First-principles data

compound, case, theory, remark, "shortest Mg–Te separation, defect charge -3 [angstrom]", off-center displacement of Mg (charge state -3) [angstrom]
α-molybdenum ditelluride, Mo-site Mg (Mg_Mo), DD-RSH-CAM, this charge state isn't settled, 2.80, 0.10